| crystal | symmetry | method | result |
|---|---|---|---|
| SrMgSn$_{2}$ | Pnma, No. 62 | r2SCAN | d$_{NN}$(Mg–Sn) 2.80 Å; d$_{NN}$(Sr–Sn) 3.46 Å |
| Ti$_{2}$FeNi | P4/mmm, No. 123 | r2SCAN | d$_{NN}$(Ti–Fe) 2.59 Å; d$_{NN}$(Ti–Ni) 2.59 Å |
| CoPtB | Fdd2, No. 43 | r2SCAN | d$_{NN}$(Co–B) 2.03 Å; d$_{NN}$(Pt–B) 2.17 Å |
| Rb$_{8}$Au$_{3}$Br$_{4}$Cl | R$\bar{3}$m, No. 166 | r2SCAN+rVV10 | d$_{NN}$(Rb–Cl) 3.35 Å; d$_{NN}$(Rb–Br) 3.39 Å; d$_{NN}$(Rb–Au) 3.42 Å |